Calculated properties

* MgV2O6 (C2/m): GGA-PBEsol closest atom–atom distance 1.635 Å
* monoclinic Ga2Al2SiO8 (C2/m, No. 12): GGA-PBEsol closest atom–atom distance 1.732 Å